Relaxed structures from a DFT study of C on Si's site near the interface of nitrided SiO2 on the polar faces of 4H-SiC

They can include metastable forms and reference structures, such as a clean host or a free molecule. Learned potentials proposed many of the starting structures, and made any amorphous part.

A periodic cell (C84H3N13O62Si121, charge +4), relaxed in r2SCAN:
283
Lattice="11.0972 0 0 -0.4268 11.089 0 -0.4669 -0.38 26.8402" pbc="T T T"
O 6.061 5.865 0.344
C 8.016 0.706 0.532
C 2.034 2.049 0.703
C 3.346 7.3 0.699
C 0.223 7.953 0.654
C 10.156 2.944 0.772
C 1.242 5.065 0.835
C 6.451 6.997 0.804
N 5.006 1.39 0.921
N 7.124 3.519 0.936
N 4.144 4.203 0.941
N 8.449 8.879 0.862
N 5.415 9.686 0.86
N 2.463 10.256 0.928
N 10.579 11 0.883
N 9.269 5.838 0.973
Si 7.144 10.07 1.248
Si 9.754 1.151 1.295
Si 6.705 1.843 1.344
Si 4.979 8.066 1.333
Si 2.008 8.562 1.316
Si 10.11 9.342 1.279
Si 1.592 0.335 1.353
Si 3.725 2.543 1.37
Si 0.784 3.336 1.406
Si 8.802 4.123 1.403
Si 5.788 4.523 1.362
Si 2.962 5.508 1.411
Si -0.12 6.252 1.44
Si 8.224 7.2 1.375
Si 4.129 10.814 1.364
C 1.592 0.385 3.244
C 9.699 1.142 3.198
C 6.72 1.85 3.233
C 5.869 4.845 3.196
C 7.991 7.074 3.24
C 5.007 7.806 3.208
C 2.003 8.502 3.214
C 10.149 9.252 3.195
C 7.146 10.042 3.172
C 3.716 2.588 3.259
C 0.759 3.341 3.274
C 8.843 4.091 3.264
C 2.897 5.567 3.271
C -0.103 6.291 3.291
C 4.144 10.747 3.251
Si 8.856 10.499 3.834
Si 6.282 0.144 3.878
Si 3.29 0.875 3.901
Si 0.312 1.613 3.873
Si 8.418 2.354 3.872
Si 5.432 3.084 3.873
Si 2.461 3.832 3.902
Si 10.56 4.564 3.9
Si 7.571 5.331 3.868
Si 4.592 6.071 3.865
Si 1.605 6.792 3.892
Si 9.724 7.55 3.886
Si 6.719 8.323 3.852
Si 3.7 9.032 3.872
Si 0.736 9.75 3.868
C 8.847 10.485 5.741
C 6.283 0.14 5.775
C 3.298 0.877 5.789
C 0.31 1.612 5.766
C 8.421 2.355 5.765
C 5.442 3.105 5.762
C 2.455 3.84 5.784
C 10.556 4.572 5.78
C 7.562 5.33 5.758
C 4.595 6.066 5.757
C 1.598 6.794 5.781
C 9.697 7.54 5.771
C 6.708 8.289 5.754
C 3.717 9.009 5.77
C 0.737 9.74 5.765
Si 1.589 0.375 6.394
Si 9.7 1.114 6.38
Si 6.717 1.864 6.399
Si 3.735 2.606 6.398
Si 0.744 3.338 6.394
Si 8.841 4.088 6.382
Si 5.864 4.83 6.397
Si 2.889 5.566 6.396
Si -0.117 6.302 6.394
Si 7.988 7.05 6.396
Si 5.006 7.785 6.399
Si 2.014 8.514 6.415
Si 10.127 9.263 6.398
Si 7.141 10.003 6.396
Si 4.15 10.734 6.41
C 1.586 0.368 8.276
C 9.692 1.108 8.262
C 6.708 1.869 8.292
C 3.739 2.61 8.28
C 0.739 3.342 8.278
C 8.829 4.096 8.26
C 5.854 4.827 8.29
C 2.885 5.568 8.279
C -0.13 6.313 8.274
C 7.986 7.047 8.293
C 4.997 7.78 8.294
C 2.008 8.515 8.314
C 10.122 9.262 8.294
C 7.131 9.998 8.29
C 4.142 10.73 8.306
Si -0.113 -0.106 8.932
Si 7.992 0.629 8.927
Si 5.004 1.366 8.936
Si 2.04 2.081 8.885
Si 10.098 2.839 8.858
Si 7.139 3.595 8.926
Si 4.154 4.33 8.94
Si 1.173 5.098 8.882
Si 9.274 5.805 8.925
Si 6.28 6.547 8.935
Si 0.297 8.021 8.949
Si 8.419 8.771 8.933
Si 5.427 9.493 8.941
Si 3.296 7.28 8.951
Si 2.436 10.235 8.955
C 2.044 2.07 10.749
C 10.079 2.842 10.709
C 1.162 5.115 10.745
C -0.113 -0.093 10.837
C 7.984 0.638 10.823
C 4.989 1.37 10.829
C 7.136 3.604 10.821
C 4.145 4.335 10.848
C 9.269 5.806 10.828
C 6.272 6.551 10.831
C 8.412 8.784 10.826
C 5.411 9.487 10.841
C 3.278 7.275 10.858
C 0.275 8.021 10.855
C 2.419 10.233 10.864
Si 0.717 3.351 11.157
Si 9.699 1.155 11.447
Si 7.982 7.059 11.446
Si 1.579 0.402 11.521
Si 6.692 1.885 11.451
Si 3.696 2.612 11.475
Si 8.856 4.077 11.451
Si 5.856 4.833 11.487
Si 2.834 5.55 11.501
Si -0.132 6.286 11.503
Si 4.977 7.76 11.506
Si 1.972 8.502 11.502
Si 10.11 9.289 11.489
Si 7.111 10.008 11.464
Si 4.13 10.735 11.476
C 0.736 3.32 12.88
C 9.722 1.171 13.34
C 6.682 1.885 13.312
C 7.994 7.061 13.304
C 7.107 10.009 13.343
C 3.688 2.614 13.372
C 8.9 4.048 13.366
C 5.902 4.832 13.391
C 2.821 5.503 13.432
C -0.133 6.248 13.449
C 4.965 7.723 13.42
C 1.962 8.48 13.38
C 10.109 9.312 13.391
C 4.133 10.711 13.359
C 1.587 0.412 13.499
Si 0.347 1.843 13.922
Si 2.201 3.742 13.915
Si -0.381 4.388 13.934
Si 7.651 5.34 13.942
Si 6.247 0.165 13.968
Si 3.324 0.893 14.031
Si 8.397 2.363 13.954
Si 5.415 3.134 14.013
Si 9.662 7.593 13.988
Si 6.69 8.269 13.993
Si 3.671 8.986 13.957
Si 8.796 10.556 13.965
Si 4.543 5.968 14.077
Si 1.552 6.735 14.116
Si 0.706 9.742 14.105
C 0.726 3.303 15.211
O 7.92 5.468 15.549
H 6.699 8.266 15.471
O 3.633 0.971 15.643
O 8.385 2.184 15.585
O 3.469 8.937 15.574
O 8.553 10.735 15.592
N 6.297 0.411 15.699
O 4.54 5.677 15.703
N 9.472 7.793 15.691
N 5.371 3.104 15.758
N 0.722 9.42 15.839
N 1.613 6.788 15.883
Si 7.92 0.744 16.222
Si 5.054 1.465 16.315
H 0.71 3.277 16.299
Si 2.121 8.428 16.331
Si 8.958 6.328 16.455
O 10.333 5.444 16.666
Si 10.449 8.791 16.736
Si 4.997 4.493 16.751
Si 0.571 6.247 17.198
O 6.114 5.154 17.722
O -0.007 7.677 17.739
O 7.902 0.83 17.796
O 3.882 3.923 17.82
O 8.215 6.75 17.794
O 4.906 1.521 17.925
O 2.574 8.379 17.853
O 9.759 9.713 17.866
O 1.052 5.631 18.639
Si 6.856 6.323 18.553
O 5.933 7.645 18.715
Si 3.983 2.592 18.759
O 0.262 0.667 18.903
O 2.52 1.97 19.003
Si 7.596 0.351 19.301
Si 9.996 10.478 19.275
Si 2.437 8.824 19.39
O 6.006 10.305 19.366
O 2.044 10.391 19.373
Si 1.724 0.723 19.607
O 8.979 -0.253 19.841
Si 5.503 8.801 19.768
O 7.395 5.757 19.963
O 3.914 8.739 20.034
O 7.364 1.71 20.147
Si 0.607 6.366 20.055
O 1.382 7.811 20.118
O 4.641 2.854 20.206
O 10.065 6.229 20.27
O -0.39 9.803 20.611
Si 8.731 5.452 20.817
O 8.934 3.832 20.902
O 1.471 0.826 21.223
O 6.192 8.385 21.172
Si 7.918 2.644 21.357
O 1.161 5.607 21.39
Si 5.15 2.624 21.708
O 6.569 3.374 21.937
Si 0.243 10.644 21.868
O 5.44 1.083 22.129
O 7.733 10.197 22.239
O 8.32 5.933 22.327
O 8.607 1.706 22.49
Si 6.585 9.122 22.531
O 4 3.167 22.721
O 10.586 0.031 22.846
O 1.3 9.852 22.831
Si 9.012 0.228 23.023
Si 1.201 5.76 22.978
O 5.33 9.828 23.254
O 2.275 6.888 23.448
Si 5.308 0.262 23.512
O 1.773 4.371 23.575
Si 7.58 6.489 23.608
O 7.08 7.985 23.552
O -0.201 6.132 23.692
O 3.747 0.265 23.848
Si 3.135 3.641 23.961
O 6.198 5.502 23.983
Si 2.121 10.337 24.141
C 5.003 5.773 24.339
O 4.64 7.006 24.464
O 8.637 -0.039 24.599
O 4.188 4.825 24.643
Si 3 7.466 24.735
O 6.161 0.891 24.763
O 8.514 6.404 24.901
O 2.804 9.037 24.856
O 2.701 2.562 25.071
Si 10.074 6.023 25.087
O 1.609 0.093 25.155
O 0.001 2.128 25.189
O 8.312 2.353 25.318
O 10.027 4.441 25.446
Si 7.623 0.862 25.486
Si 1.477 1.627 25.665
Si 9.78 2.877 25.784
O 2.668 6.717 26.118
O -0.307 7.139 26.08
H 0.812 4.682 26.584

A periodic cell (C84H3N13O62Si121, charge +1, net moment 1 μB), relaxed in r2SCAN:
283
Lattice="11.0972 0 0 -0.4268 11.089 0 -0.4669 -0.38 26.8402" pbc="T T T"
O 6.037 5.79 0.202
C 8.016 0.704 0.544
C 2.036 2.043 0.716
C 6.452 7.001 0.69
C 3.35 7.293 0.725
C 0.225 7.953 0.679
C 10.156 2.94 0.784
C 1.233 5.066 0.85
N 5.008 1.384 0.932
N 7.128 3.514 0.944
N 4.128 4.194 0.947
N 8.451 8.882 0.884
N 5.416 9.677 0.88
N 2.466 10.251 0.939
N 10.581 10.995 0.897
N 9.263 5.835 0.972
Si 9.756 1.145 1.314
Si 5.793 4.583 1.304
Si 5.036 8.009 1.327
Si 2.018 8.553 1.339
Si 10.098 9.333 1.31
Si 7.141 10.056 1.264
Si 1.594 0.326 1.376
Si 6.704 1.853 1.363
Si 3.732 2.545 1.391
Si 0.783 3.337 1.424
Si 8.792 4.129 1.412
Si 2.962 5.502 1.425
Si 8.148 7.182 1.365
Si 4.141 10.799 1.389
Si -0.14 6.253 1.461
C 9.7 1.145 3.21
C 6.721 1.854 3.244
C 5.871 4.862 3.175
C 8.012 7.087 3.247
C 4.999 7.822 3.218
C 2.006 8.505 3.229
C 10.154 9.257 3.215
C 7.147 10.048 3.186
C 1.595 0.388 3.258
C 3.717 2.591 3.271
C 0.76 3.343 3.285
C 8.844 4.096 3.272
C 2.897 5.57 3.281
C -0.104 6.296 3.305
C 4.144 10.751 3.268
Si 6.284 0.147 3.893
Si 3.296 0.879 3.918
Si 0.315 1.615 3.889
Si 8.418 2.362 3.884
Si 5.439 3.105 3.87
Si 2.465 3.838 3.916
Si 10.558 4.571 3.913
Si 7.57 5.351 3.865
Si 4.601 6.085 3.864
Si 1.606 6.794 3.905
Si 9.713 7.554 3.905
Si 6.721 8.317 3.858
Si 3.713 9.028 3.889
Si 0.74 9.75 3.887
Si 8.856 10.5 3.852
C 6.284 0.147 5.786
C 3.299 0.884 5.8
C 0.311 1.617 5.776
C 8.422 2.362 5.773
C 5.444 3.115 5.762
C 2.455 3.846 5.793
C 10.556 4.579 5.79
C 7.562 5.337 5.759
C 4.596 6.072 5.76
C 1.599 6.8 5.791
C 9.702 7.548 5.786
C 6.71 8.295 5.762
C 3.716 9.017 5.784
C 0.74 9.746 5.778
C 8.848 10.491 5.753
Si 1.59 0.381 6.407
Si 9.699 1.121 6.393
Si 6.715 1.874 6.407
Si 3.738 2.615 6.407
Si 0.743 3.346 6.407
Si 8.837 4.098 6.391
Si 5.864 4.84 6.404
Si 2.89 5.574 6.406
Si -0.118 6.313 6.407
Si 7.989 7.058 6.405
Si 5.006 7.792 6.408
Si 2.015 8.522 6.429
Si 10.128 9.268 6.413
Si 7.139 10.009 6.408
Si 4.149 10.74 6.425
C 1.588 0.374 8.283
C 9.694 1.115 8.27
C 6.71 1.874 8.297
C 3.741 2.615 8.284
C 0.741 3.347 8.285
C 8.831 4.101 8.265
C 5.855 4.832 8.295
C 2.887 5.573 8.286
C -0.126 6.317 8.283
C 7.987 7.051 8.3
C 4.999 7.785 8.301
C 2.01 8.519 8.323
C 10.125 9.269 8.304
C 7.133 10.003 8.299
C 4.144 10.736 8.315
Si -0.113 -0.096 8.937
Si 7.99 0.639 8.931
Si 5.002 1.376 8.939
Si 2.04 2.09 8.887
Si 10.096 2.85 8.863
Si 7.136 3.603 8.929
Si 4.151 4.338 8.942
Si 1.171 5.105 8.888
Si 9.272 5.813 8.928
Si 6.278 6.555 8.938
Si 8.417 8.779 8.937
Si 5.425 9.502 8.946
Si 3.294 7.288 8.956
Si 0.296 8.03 8.954
Si 2.433 10.243 8.959
C 2.045 2.077 10.749
C 10.086 2.845 10.714
C -0.11 -0.09 10.842
C 7.989 0.641 10.828
C 4.994 1.373 10.835
C 7.139 3.605 10.826
C 1.167 5.114 10.751
C 9.272 5.808 10.832
C 6.276 6.552 10.836
C 8.416 8.785 10.832
C 5.415 9.49 10.846
C 4.148 4.336 10.853
C 3.281 7.278 10.864
C 0.281 8.024 10.863
C 2.423 10.235 10.87
Si 0.732 3.342 11.156
Si 9.708 1.152 11.439
Si 6.701 1.88 11.442
Si 8.865 4.072 11.441
Si 7.99 7.054 11.439
Si 1.589 0.401 11.506
Si 3.705 2.607 11.463
Si 5.865 4.829 11.477
Si 2.845 5.548 11.492
Si -0.122 6.283 11.492
Si 4.987 7.758 11.496
Si 1.984 8.501 11.496
Si 10.119 9.286 11.48
Si 7.121 10.006 11.455
Si 4.14 10.731 11.467
C 0.73 3.334 12.881
C 9.722 1.177 13.341
C 6.682 1.888 13.313
C 7.994 7.064 13.306
C 7.11 10.014 13.343
C 3.685 2.615 13.374
C 8.896 4.057 13.367
C 5.898 4.836 13.392
C 2.821 5.509 13.434
C 4.965 7.728 13.421
C 1.963 8.488 13.386
C 10.11 9.316 13.394
C 4.133 10.714 13.36
C 1.588 0.42 13.502
C -0.135 6.258 13.452
Si 6.253 0.162 13.946
Si 0.355 1.844 13.906
Si 8.403 2.363 13.936
Si 2.21 3.74 13.896
Si -0.379 4.388 13.909
Si 7.652 5.337 13.928
Si 3.679 8.985 13.945
Si 8.804 10.558 13.948
Si 3.33 0.891 14.011
Si 5.419 3.13 13.988
Si 9.668 7.59 13.969
Si 6.695 8.27 13.976
Si 4.548 5.968 14.057
Si 1.558 6.732 14.093
Si 0.713 9.748 14.084
C 0.733 3.306 15.203
O 7.913 5.47 15.549
H 6.707 8.267 15.457
O 3.634 0.969 15.639
O 8.385 2.187 15.579
O 3.476 8.934 15.573
O 8.56 10.733 15.589
N 6.3 0.405 15.694
O 4.548 5.684 15.702
N 9.481 7.79 15.688
N 5.372 3.101 15.752
N 0.725 9.427 15.839
N 1.608 6.788 15.883
Si 7.923 0.745 16.196
Si 5.057 1.462 16.291
H 0.718 3.28 16.293
Si 2.12 8.429 16.307
Si 8.955 6.33 16.44
Si 4.997 4.489 16.726
O 10.323 5.445 16.696
Si 10.456 8.788 16.719
Si 0.568 6.255 17.187
O 6.106 5.143 17.729
O -0.008 7.682 17.748
O 7.914 0.828 17.781
O 3.888 3.924 17.819
O 8.212 6.75 17.789
O 2.568 8.388 17.843
O 4.907 1.513 17.913
O 9.764 9.708 17.867
Si 6.855 6.317 18.536
O 1.048 5.639 18.643
Si 3.988 2.586 18.738
O 5.93 7.639 18.713
O 0.258 0.671 18.905
O 2.52 1.97 18.996
Si 7.599 0.351 19.276
Si 9.994 10.475 19.265
Si 2.433 8.826 19.373
O 6.009 10.303 19.355
O 2.042 10.395 19.381
Si 1.722 0.727 19.601
O 8.977 -0.253 19.836
Si 5.502 8.801 19.756
O 7.39 5.761 19.959
O 3.911 8.744 20.022
O 7.361 1.705 20.132
Si 0.6 6.375 20.05
O 1.381 7.821 20.119
O 4.632 2.831 20.2
O 10.056 6.232 20.281
O -0.393 9.811 20.612
Si 8.719 5.453 20.818
O 8.922 3.829 20.895
O 1.466 0.836 21.218
O 6.186 8.393 21.164
Si 7.907 2.638 21.346
O 1.152 5.627 21.395
Si 5.138 2.611 21.703
O 6.558 3.368 21.923
Si 0.239 10.654 21.869
O 5.445 1.075 22.132
O 7.745 10.183 22.239
O 8.302 5.917 22.331
O 8.593 1.697 22.477
Si 6.589 9.114 22.53
O 3.989 3.15 22.715
O 10.58 0.044 22.842
O 1.297 9.864 22.829
Si 9.004 0.226 23.03
Si 1.197 5.762 22.988
O 5.339 9.827 23.253
Si 5.317 0.259 23.523
O 2.277 6.88 23.459
O 7.076 7.968 23.537
O 1.769 4.36 23.553
Si 7.573 6.47 23.624
O -0.201 6.13 23.706
O 3.752 0.258 23.841
Si 3.128 3.633 23.961
O 6.195 5.488 23.991
Si 2.123 10.335 24.147
C 5 5.761 24.356
O 4.638 6.992 24.469
O 8.624 -0.048 24.598
O 4.175 4.813 24.625
O 6.17 0.89 24.763
Si 3.002 7.454 24.757
O 2.811 9.03 24.838
O 8.522 6.401 24.898
O 2.691 2.55 25.06
Si 10.078 6.017 25.114
O 1.611 0.092 25.151
O 0.003 2.118 25.197
O 8.325 2.338 25.312
O 10.029 4.427 25.431
Si 7.626 0.854 25.518
Si 1.475 1.621 25.692
Si 9.784 2.87 25.808
O 2.657 6.716 26.128
O -0.309 7.14 26.091
H 0.806 4.684 26.6

A periodic cell (C84H3N13O62Si121), relaxed in r2SCAN:
283
Lattice="11.0972 0 0 -0.4268 11.089 0 -0.4669 -0.38 26.8402" pbc="T T T"
C 7.986 0.697 0.531
C 6.294 6.501 0.643
C 2.038 2.054 0.712
C 3.263 7.284 0.688
C 0.185 7.938 0.667
C 10.139 2.926 0.774
C 1.205 5.051 0.849
N 5.395 9.562 0.843
N 4.998 1.367 0.913
N 7.088 3.594 0.939
N 8.36 8.778 0.856
N 2.439 10.235 0.924
N 10.538 10.96 0.881
N 4.173 4.266 0.967
N 9.236 5.808 0.972
Si 5.01 7.846 1.23
Si 7.094 10.002 1.232
Si 1.571 0.316 1.343
Si 9.729 1.126 1.294
Si 6.675 1.892 1.333
Si 8.021 7.061 1.338
Si 1.975 8.541 1.324
Si 10.032 9.28 1.279
Si 4.129 10.748 1.346
Si 3.753 2.576 1.367
Si 0.766 3.323 1.415
Si 8.773 4.12 1.4
Si 5.826 4.766 1.382
Si 2.932 5.504 1.413
Si -0.174 6.239 1.444
C 1.568 0.369 3.236
C 9.676 1.125 3.199
C 6.702 1.848 3.226
C 7.957 7.043 3.228
C 4.982 7.761 3.16
C 1.975 8.489 3.219
C 10.11 9.231 3.193
C 7.118 10.021 3.164
C 4.131 10.723 3.234
C 3.706 2.581 3.256
C 0.739 3.325 3.281
C 8.823 4.076 3.272
C 5.847 4.823 3.262
C 2.87 5.555 3.28
C -0.135 6.277 3.296
Si 6.685 8.286 3.829
Si 3.699 8.994 3.842
Si 8.825 10.479 3.829
Si 6.265 0.132 3.861
Si 3.277 0.859 3.882
Si 0.292 1.596 3.873
Si 8.398 2.344 3.872
Si 5.42 3.085 3.88
Si 2.445 3.82 3.903
Si 10.536 4.551 3.904
Si 7.545 5.318 3.89
Si 4.574 6.054 3.879
Si 1.576 6.777 3.893
Si 9.67 7.527 3.875
Si 0.707 9.731 3.861
C 6.683 8.273 5.746
C 8.824 10.472 5.739
C 6.264 0.13 5.766
C 3.279 0.863 5.777
C 0.29 1.599 5.766
C 8.402 2.343 5.768
C 5.423 3.088 5.772
C 2.437 3.826 5.787
C 10.537 4.56 5.786
C 7.546 5.316 5.778
C 4.57 6.055 5.772
C 1.574 6.782 5.784
C 9.672 7.527 5.769
C 3.7 8.993 5.755
C 0.714 9.728 5.76
Si 1.57 0.361 6.388
Si 9.678 1.102 6.38
Si 6.696 1.852 6.401
Si 3.718 2.592 6.398
Si 0.724 3.327 6.396
Si 8.821 4.077 6.39
Si 5.842 4.817 6.404
Si 2.865 5.556 6.401
Si -0.142 6.296 6.394
Si 7.965 7.041 6.398
Si 4.984 7.775 6.399
Si 1.996 8.504 6.407
Si 10.104 9.248 6.394
Si 7.116 9.989 6.388
Si 4.13 10.719 6.398
C 1.573 0.358 8.271
C 9.678 1.097 8.263
C 6.694 1.855 8.294
C 3.722 2.596 8.28
C 0.724 3.33 8.28
C 8.815 4.082 8.267
C 5.837 4.815 8.297
C 2.867 5.556 8.284
C -0.145 6.303 8.275
C 7.969 7.038 8.296
C 4.981 7.771 8.296
C 1.995 8.505 8.309
C 10.107 9.252 8.293
C 7.115 9.987 8.288
C 4.128 10.719 8.3
Si -0.128 -0.112 8.925
Si 7.974 0.622 8.924
Si 4.986 1.359 8.931
Si 2.023 2.073 8.88
Si 10.081 2.832 8.858
Si 7.119 3.586 8.926
Si 4.133 4.321 8.939
Si 1.152 5.09 8.882
Si 9.255 5.799 8.922
Si 6.261 6.54 8.934
Si 3.277 7.273 8.947
Si 0.28 8.015 8.941
Si 8.4 8.765 8.929
Si 5.408 9.488 8.937
Si 2.419 10.228 8.947
C 2.033 2.063 10.745
C 10.074 2.831 10.71
C 1.153 5.102 10.747
C -0.12 -0.102 10.835
C 7.976 0.628 10.825
C 4.981 1.36 10.831
C 7.125 3.592 10.825
C 9.26 5.796 10.829
C 6.263 6.54 10.834
C 8.403 8.775 10.827
C 5.402 9.479 10.842
C 4.134 4.323 10.853
C 3.268 7.266 10.859
C 0.268 8.013 10.855
C 2.412 10.223 10.864
Si 0.72 3.33 11.151
Si 9.697 1.139 11.433
Si 6.688 1.867 11.441
Si 8.853 4.059 11.435
Si 7.979 7.044 11.435
Si 1.579 0.389 11.502
Si 3.693 2.594 11.463
Si 5.853 4.817 11.477
Si 2.832 5.537 11.49
Si -0.133 6.272 11.488
Si 4.974 7.747 11.491
Si 1.973 8.489 11.49
Si 10.107 9.276 11.474
Si 7.107 9.995 11.453
Si 4.128 10.721 11.465
C 0.722 3.325 12.877
C 9.713 1.167 13.335
C 6.671 1.88 13.314
C 7.988 7.056 13.303
C 7.098 10.007 13.344
C 3.677 2.606 13.377
C 8.888 4.046 13.36
C 5.893 4.829 13.396
C 2.812 5.5 13.436
C 4.956 7.719 13.417
C 1.955 8.479 13.381
C 10.103 9.309 13.387
C 4.124 10.707 13.362
C 1.582 0.413 13.501
C -0.141 6.25 13.45
Si 0.346 1.834 13.902
Si 8.395 2.354 13.931
Si 2.201 3.731 13.895
Si -0.387 4.379 13.905
Si 7.652 5.33 13.929
Si 3.671 8.977 13.94
Si 8.794 10.549 13.946
Si 6.242 0.158 13.957
Si 3.325 0.885 14.023
Si 5.41 3.125 13.996
Si 9.665 7.584 13.966
Si 6.687 8.261 13.973
Si 4.541 5.96 14.061
Si 1.552 6.725 14.102
Si 0.708 9.74 14.08
C 0.72 3.295 15.2
O 7.943 5.46 15.545
H 6.699 8.254 15.455
O 8.382 2.183 15.573
O 3.476 8.929 15.567
O 8.547 10.729 15.585
N 6.29 0.411 15.705
O 3.634 0.971 15.652
O 4.546 5.684 15.705
N 9.494 7.786 15.682
N 5.364 3.107 15.761
N 0.729 9.427 15.831
N 1.613 6.789 15.892
Si 7.917 0.745 16.202
Si 5.052 1.473 16.319
H 0.704 3.271 16.289
Si 2.122 8.431 16.313
Si 8.978 6.327 16.44
Si 5.008 4.5 16.742
O 10.344 5.446 16.714
Si -0.633 8.789 16.718
Si 0.584 6.261 17.217
O 6.135 5.163 17.715
O 0.002 7.693 17.75
O 7.921 0.838 17.782
O 8.23 6.772 17.773
O 2.572 8.414 17.845
O 4.923 1.55 17.945
O 3.916 3.948 17.855
O 9.781 9.724 17.855
Si 6.887 6.328 18.541
O 1.078 5.658 18.669
O 5.966 7.652 18.713
Si 4.021 2.625 18.804
O 0.313 0.667 18.886
O 2.555 1.992 19.036
Si 7.633 0.372 19.292
Si 10.035 10.486 19.259
Si 2.468 8.841 19.386
O 6.049 10.316 19.363
O 2.095 10.414 19.405
Si 1.758 0.738 19.623
O 9.024 -0.222 19.822
Si 5.545 8.81 19.767
O 7.449 5.761 19.938
O 3.953 8.75 20.008
O 7.412 1.734 20.133
Si 0.656 6.378 20.105
O 1.42 7.836 20.128
O 4.631 2.904 20.275
O 10.114 6.249 20.319
O -0.359 9.815 20.601
Si 8.758 5.482 20.849
O 8.986 3.858 20.893
O 1.468 0.842 21.229
O 6.228 8.399 21.166
Si 7.962 2.675 21.345
O 1.246 5.648 21.437
Si 5.183 2.72 21.787
O 6.634 3.427 21.912
Si 0.255 10.65 21.879
O 5.468 1.16 22.149
O 7.709 10.271 22.191
O 8.301 5.968 22.322
O 8.653 1.741 22.479
Si 6.61 9.146 22.531
O 10.58 0.024 22.836
O 1.308 9.87 22.844
O 4.156 3.294 22.887
Si 9.009 0.252 23.016
Si 1.345 5.822 23.039
O 5.333 9.861 23.206
Si 5.316 0.29 23.503
O 2.399 6.982 23.455
O 7.182 8.063 23.542
Si 7.53 6.502 23.627
O 1.955 4.471 23.662
O -0.09 6.145 23.718
O 3.751 0.285 23.805
O 6.125 5.659 23.891
Si 3.333 3.81 24.171
Si 2.141 10.353 24.161
O 8.625 -0.041 24.579
O 6.166 0.892 24.763
O 8.577 6.446 24.837
Si 3.083 7.496 24.817
O 4.684 7.139 24.861
O 2.818 9.081 24.895
O 4.291 4.863 25.012
C 5.268 5.873 24.954
O 1.635 0.151 25.14
O 2.758 2.619 25.13
Si 10.104 6.036 25.069
O 0.031 2.165 25.193
O 8.332 2.337 25.307
O 10.021 4.447 25.424
Si 7.624 0.857 25.502
Si 1.519 1.685 25.675
Si 9.79 2.888 25.792
O 6.121 5.837 26.073
O 2.45 6.756 26.116
O -0.335 7.147 26.094
H 0.785 4.676 26.599
